First-principles data

At the r²SCAN level, the (100) surface plane of CaSn$_3$ [Pm$\bar{3}$m] (terminated by a half layer of Sn over CaSn) shows an outward shift δz of outer Sn atoms with respect to mid-slab of -0.12 angstrom.